DFT results

Calculations on CsHgN3O6 (R3) (-4.5% biaxial strain in the (0001) plane) with r2SCAN meta-GGA (remark: doubtful: two programs disagree under PBEsol) yield an electron effective mass of 0.50 electron masses. With GFN1-xTB (tight binding), we obtain for zinc blende Si0.5Ge0.5 (-1% uniaxial strain along [001]) (remark: doubtful: the gap is so narrow that the bands may be inverted) a hole mass (harmonic mean over directions) of 0.273 m_e. Calculations on Rb2SrCdSb2 (P-4m2) with HSE06 hybrid DFT yield a lattice constant a of 5.200 Å, a lattice constant c of 8.738 Å, a density of 4.318 g/cm³ and a mean distance to the nearest neighbour of 3.386 Å. Calculations on MoSeTe (P3m1) with r2SCAN+rVV10 yield a shear modulus (Hill average) of 25.86 GPa, a Young's modulus (Hill average) of 64.54 GPa, an elastic constant C11 of 145.4 GPa, an elastic constant C12 of 5.21 GPa, an elastic constant C13 of 24.50 GPa and an elastic constant C33 of 40.18 GPa. With GGA-PBEsol, we obtain for LiGeNO (Pmmn) (on the lattice of LiSnNO) a mean distance to the nearest neighbour of 2.084 Å and a mean distance from the Ge site to its 6 nearest neighbours of 2.095 Å. With BEEF-vdW, we obtain for Mo2Ti3Hf2N7 (R3m) (on the lattice of Cr2Ti3Hf2N7) a density of states within about 0.4 eV of the Fermi level of 0.469 states/eV per atom. With vdW-DF-cx, we obtain for WPtCu (I4mm) a volume of 14.1 Å³ per atom. Calculations on CoPt4Fe3 (I4/mmm) with PET-OMat-S (machine-learned potential) (remark: not the ground state) yield a shear modulus (Hill average) of 90.35 GPa, a Young's modulus (Hill average) of 230.6 GPa, a highest zone-centre vibration of the computed cell of 250.6 cm⁻¹, a Poisson's ratio (Hill average) of 0.276, a longitudinal speed of sound in a polycrystal of 4.401 km/s and a transverse speed of sound in a polycrystal of 2.447 km/s. Calculations on 1T-NbSe2 (-2.4% uniaxial strain along [11-20]) with rVV10 yield a density of states within about 0.2 eV of the Fermi level of 0.601 states/eV per atom, a mean Fermi velocity of 4.568 10⁵ m/s, an energy relative to the unstrained cell of 4.532 meV/atom and a uniaxial stress, positive in tension of -2.834 GPa. Calculations on Ti6CrSb2 (Amm2) (at 6 GPa) with GGA-PBEsol (remark: doubtful: the average over energy may be far from the value at the Fermi level itself, and can even change the other way) yield a density of states within about 0.2 eV of the Fermi level of 1.074 states/eV per atom. Calculations on CsTcF6 (R-3m) with r2SCAN meta-GGA (remark: doubtful: a missing or small moment may come from starting with too little spin, or none) yield a formation energy of -2.50 eV per atom. With SevenNet-0 (machine-learned potential), we obtain for Ti5ZnGa2 (I4/mmm) a bulk modulus of 117 GPa. With HSE06 hybrid DFT, we obtain for NbCu7 (Fm-3m) a computed band gap of 0.00 eV. With r2SCAN meta-GGA, we obtain for HfPt3Si4 (Pm) a density of states within about 0.2 eV of the Fermi level of 0.317 states/eV per atom. Calculations on Sc5GaN6 (P4/mmm) with PBEsol0 yield a computed smallest direct gap of 1.726 eV. Calculations on L12 LaSn3 (Pm-3m) with HSE06 hybrid DFT yield a density of states within about 0.2 eV of the Fermi level of 0.488 states/eV per atom and a mean Fermi velocity of 6.792 10⁵ m/s. Calculations on Sc6CrIr5 (Immm) (at 3 GPa) with r2SCAN meta-GGA yield a volume of 16.7 Å³ per atom. With HSE06 hybrid DFT, we obtain for HfTaSi2C4 (P3m1) a density of states within about 0.2 eV of the Fermi level of 0.306 states/eV per atom. With MACE-MPA-0 (machine-learned potential), we obtain for Ir4Pt6Ni2CuAu3 (P1) a formation energy of 0.07 eV per atom. With HSE06+D3(BJ), we obtain for Mo3VS8 (P-6m2) (+1.5% biaxial strain in the (0001) plane) a largest spin moment on one atom of 1.143 μB. Calculations on Sc6Cu2ZnAg3 (I4mm) with r2SCAN meta-GGA yield a computed band gap of 0.00 eV. Calculations on V5C6 (Cmmm) (on the lattice of V5B6) with r2SCAN meta-GGA yield a computed band gap of 0.00 eV. With HSE06 hybrid DFT, we obtain for In4SiS3 (P2/c) (remark: doubtful: it includes the strain energy of another functional's geometry) an energy relative to the I4/mmm order of 4.753 meV/atom. Calculations on Cr3Fe2Ni2 (Imm2) (at 15 GPa) with GGA-PBEsol (remark: doubtful) yield a magnetic moment of 0.16 μB per atom.